Computed values

Compound; Space group; System; Method; Remark; Result
AlSb (aluminium antimonide); F-43m; recoiling Al atom, PKA coordinated by 4 Sb, 144-atom supercell, 0 K, recoil direction [-1 -0.72 0.65], 11° from the direction to a bonded neighbor, impact parameter 0.5 Å with the Sb atom 2.6 Å ahead, single trajectory, PKA energy 18.8 eV; RPBE on r2SCAN geometries; not checked against measurements; max. PE over trajectory frames (perfect lattice taken as zero) 14.67 eV
ZrN (zirconium(III) nitride); Fm-3m; strained along the (100) plane normal, no lateral cell relaxation; r2SCAN; -; "deformation energy ΔE at 1.2% strain in tension 2.8 meV atom⁻¹; deformation energy ΔE at 3% strain in tension 16.3 meV atom⁻¹; deformation energy ΔE at 6% strain in tension 58.6 meV atom⁻¹; deformation energy ΔE at 9% strain in tension 118.3 meV atom⁻¹"
Ga dangling bond with three N back-bonds where Zn replaces the Ga, near the Si3N4/GaN interface on the polar faces; -; 0.6 Å inside GaN from interface 1, Si3N4/GaN on the (0001) Ga face; HSE06; "one site in one model; a hybrid's energy for a metal is a doubtful reference; not checked against measurements"; passivation reaction energy (negative if exothermic) exchanging atoms with hcp Zn and α-Ga (Fermi level at mid-gap of GaN) 0.47 eV
ordered AlSb0.75As0.25; P-43m; interstitial N atom (N_i), atomically ordered alloy; r2SCAN+rVV10 with HSE06 band edges; "a lower state may be missing; such peaks were too low in GaN"; PL peak position for radiative hole capture by the -3 charge state 0.76 eV
Si0.5Ge0.5(100)-(2×1), with one H on each dimer atom, then modified (added O: 1.6 per nm²); -; recoil ejection of SiO2 from the surface, kick along the outward normal to the group SiO2 as a whole with ligands that it shared with its neighbours, which has 1 Si-Si, 1 Si-Ge and 2 O-Si bonds to the surface and whose Si lies 2.70 Å below the highest atom, 1.22 nm² cell at 0 K; r2SCAN; not checked against measurements; energy cost of removing a neutral SiO2 group with both fragment and surface held rigid 11.62 eV
non-crystalline In–Ga–Zn oxide with [In]:[Ga]:[Zn] = 3:2:1; -; O atom (bonded to 2 In and 1 Zn at 1.98 to 2.12 Å), no defects, quench #5; r2SCAN; "such values missed their lab check; a learned potential made the glass"; "C_Q(¹⁷O) -3.80 MHz; asymmetry parameter of the nuclear quadrupole interaction 0.74"
a-InGaO (In:Ga = 2:1); -; hydroxyl's O at an O vacancy holding two H (charge +2); HSE06 on r2SCAN geometries; "such values missed their lab check; a learned potential made the glass; some sites include a lasting rearrangement of the glass"; "mean magnitude of the ¹⁷O quadrupolar coupling constant C_Q over 8 sites 5.54 MHz; min abs(C_Q) of ¹⁷O over 8 sites 3.27 MHz; highest absolute value of C_Q(¹⁷O) across 8 sites 6.47 MHz; standard deviation (1σ) of the magnitude of the ¹⁷O quadrupolar coupling constant C_Q over 8 sites 1.02 MHz"
InP (indium monophosphide); F-43m; ordered alloy with Cd on 1 of 8 In sites, charge-neutral In7CdP8 cell with F-43m symmetry, under [111] uniaxial tensile stress, remaining stresses zero; r2SCAN; -; "lateral strain in the [1-10] direction at 1% elongation -0.3 %; lateral strain in the [1-10] direction at 2.5% elongation -0.7 %; lateral strain in the [1-10] direction at 5% elongation -1.3 %; lateral strain in the [1-10] direction at 7.5% elongation -1.8 %; lateral strain in the [1-10] direction at 10% elongation -2.2 %; lateral strain in the [1-10] direction at 12.5% elongation -2.5 %"
bare GaN(10-10) slab; -; etch step NF3(g) → 3 F (each on 1 Ga) + N (on 1 N), which frees N2, with the surface's Ga-N formed, and Ga-N and Ga-N parted (NF3 breaking its N-F bond), lateral cell size: 0.99 nm²; RPBE//r2SCAN+rVV10; not checked against measurements; "reaction barrier measured from the adsorbed initial state 0.12 eV; energy of the transition state with respect to the infinitely separated reactants 0.29 eV; reverse activation energy 7.67 eV; largest energy rise from any state to a later one on the reaction profile (overall barrier) 0.29 eV"
Ta2AlC (tantalum aluminum carbide); P63/mmc; Cl trapped at a vacancy of C, 6 Ta and 6 C around Cl, counting C vacancy formation relative to pure C, Cl supplied by HCl with loss of H2; PBEsol on rescaled r2SCAN geometries; "not checked against measurements; a site further from the vacancy may bind it more"; "heat of solution without zero-point correction 5.92 eV; solution energy with zero-point vibrational energy (ZPVE) evaluated at the r2SCAN level 5.94 eV"
antipolar orthorhombic (Pbca) Hf0.5Zr0.5O2 with Ba on 3.12% of the cation sites and compensating vacancies on 1.56% of the O sites; -; clamped to the polar phase's (001) plane at +2% biaxial strain, in its own lowest orientation, one quasi-random Zr16Hf15BaO63 cell; LDA; not checked against measurements; relative energy with respect to the ferroelectric Pca2_1 film -30.7 meV per formula unit
a-GaZnO (Ga:Zn = 2:1); -; "O atom (bonded to 2 Ga and 1 Zn; 2.73 Å from the defect) at an O vacancy holding one H (charge +1; as H on metal; the missing O was bonded to 2 Ga and 1 Zn; nearest metals Ga at 1.8 Å, Zn at 2.1 Å, Ga at 2.7 Å, Ga at 3.6 Å and Ga at 3.6 Å)"; r2SCAN; "such values missed their lab check; a learned potential made the glass"; "C_Q(¹⁷O) 5.43 MHz; asymmetry parameter of the nuclear quadrupole interaction 0.56"
Wulff shape of antipolar orthorhombic (Pbca) ZrO2; -; long axis a, with water at a chemical potential of -1.5 eV from a free molecule's energy at 0 K, built from the faces (001), (010), (011), (100), (201), (210), (211); r2SCAN+rVV10; not checked against measurements; "proportion of the surface exposed as (211) faces 47 %; proportion of the surface exposed as (100) faces 6 %"
theta-aluminium oxide; -; H–vacancy complex (H_i–V_Al), charge state -2, Cs symmetry; RPBE at r2SCAN's lattice; -; "length of the H–O bond at the defect center in a supercell of 100 lattice sites with single-k-point sampling 0.969 angstrom; r(H···O) (defect H to nearest acceptor it faces, 100-site cell, 1×1×1 k-mesh) 2.164 angstrom"
bare InAs(111)B surface in its (2×2) phase; -; reaction Ga(CH3)3(g) → Ga(CH3)2* + CH3* (dissociative adsorption) at two atoms of one trimer (bare As and bare As), 1.92 nm² simulation cell; r2SCAN+rVV10; not checked against measurements; "reactant adsorption energy (negative if bound) -0.64 eV; reaction energy relative to the separated reactants, product at the best site found -1.11 eV"
HfZrO4; Pc; C on O's site next to interstitial H, on the O site with 2 Hf + 2 Zr neighbours at a mean 2.19 Å, net spin 1 μB at charge 0 and 0 μB at charge -1, in a metastable form at charge 0; HISS; "one charge is never the lowest (negative U); the host also self-traps holes; from an extrapolated curve; such barriers missed their lab check, and real ones can be far lower"; classical hole trapping barrier from configuration-coordinate potential energy curves, defect charge -1 before capture 1.20 eV
chlorine-terminated Si(001) 2×1 surface; -; "band of the symmetric Si-Cl stretch of Cl bonded to Si (mixed with the Ge-Si stretch of Si bonded to three Cl and Ge; one mode per cell) at the reacting site after the step SiCl2(g) + Cl* → SiCl3* (at a surface Ge atom next to Ge), slab model with a cell area of 2.4 nm²"; rev-vdW-DF2; the product may have lower forms; average length of the stretching bonds 2.052 angstrom
AlN (aluminium nitride); -; Sn dopant on an Al site (SnAl), charge 0, spin 1/2, about Cs symmetry, nucleus: N with 3 Al at 1.85 to 1.88 Å and 1 Sn at 2.16 Å, 2.16 Å from the atom with the most spin, mean of 3 alike; PBEsol on HSE06 geometries; this charge is never the stable one; "isotropic ¹⁴N hfcc 64.4 MHz; nitrogen-14 anisotropic hyperfine parameter (A∥ − a)/2 6.38 MHz; ¹⁴N nuclear quadrupole coupling constant 1.17 MHz; site spin magnetisation (Voronoi-cell integration) 0.141 electrons"
β-Si3N4(0001) surface with 6.0 NH2/nm² and 6.0 NH/nm²; -; reaction N-H* + P(NMe2)3 → N-P(NMe2)2* + HNMe2 (first ligand exchange), computational cell spanning 1.50 nm^2; HSE06-D3(BJ)//r2SCAN+rVV10; r2SCAN+rVV10 missed its lab check on barriers; "ΔE‡ relative to the adsorbed reactants 1.98 eV; barrier height measured from the separated reactants 1.29 eV; back-reaction barrier from the surface-bound products 2.29 eV; overall kinetic barrier (largest E_later − E_earlier over all pairs of states, counting desorption) 1.98 eV"
W (wolfram); Im-3m; kink in the step along [1-11] on the (110) surface, non-reconstructed (13 11 -4) vicinal model, 9.1 Å between kinks, 9.3 Å terraces, W site with CN = 11 for r_cut = 3.28 Å; PBEsol; -; "displacement Δz from the ideal bulk site along the outward normal of the vicinal surface 0.00 angstrom; average relative bond-length change Δd/d_bulk -0.5 %; εd − EF (occupied states only) -2.58 eV"
monoclinic HfO2; P21/c; Ag on Hf's site, charge -2, spin 1/2, about C1 symmetry, nucleus: O with 2 Hf at 1.99 to 2.06 Å and 1 Ag at 2.06 Å, 2.06 Å from the atom with the most spin; HSE06; -; "isotropic hyperfine parameter a for ¹⁷O -64.6 MHz; anisotropic part b of the ¹⁷O hyperfine interaction (A∥ = a_iso + 2b) -22.8 MHz; oxygen-17 quadrupole coupling constant (QCC) -3.02 MHz; nuclear quadrupole coupling asymmetry η 0.28; site spin magnetisation (Voronoi-cell integration) 0.136 electrons; s contribution to the site's PAW-sphere spin magnetisation 0.008 electrons"
Ni2Al3; P-3m1; Fe on Ni's site; r2SCAN; -; "Bader charge on Fe -2.96 e; μ(Fe) 1.53 Bohr magnetons; Ω_rel 2.1 Å3; shortest Fe-Al interatomic distance 2.43 angstrom; shortest Fe-Ni interatomic distance 2.74 angstrom"
amorphous InGaZnO4; -; "Ga atom (bonded to 4 O; 3.53 Å from the defect) at an O vacancy holding one H (charge -1; as H on metal; the missing O was bonded to 3 In; nearest metals In at 1.7 Å, In at 1.8 Å, In at 2.2 Å, Zn at 3.1 Å and In at 3.2 Å)"; LAK on r2SCAN geometries; "such values missed their lab check; a learned potential made the glass; it may ionize in a larger cell; metals trap two of the electrons, and in HSE06 such forms are almost never as stable as charge +1"; ⁷¹Ga quadrupolar coupling constant C_Q 14.1 MHz
thermal ALD of TiSi2 on Si/Ti-terminated C54-TiSi2(131) (axes a < b < c) from TiCpCl3, then SiH4; -; doses: 10 Pa for 2 s then 100 Pa for 10 s, with 5 s purges; a mean-field microkinetic model on optB88-vdW//rev-vdW-DF2 (worse than guessing on published processes); "this model missed its lab check; the model has no sink for the precursor's carbon, so any that stays limits growth; saturation is unsure, as dense layers rebuild the surface; no growth of TiSi2, with solid SiC favoured; that may be false, as this functional puts deposition too far uphill"; "net Si deposition per ALD cycle at 400 °C 0.00 atoms/nm²; net Ti deposition per ALD cycle at 400 °C 0.00 atoms/nm²"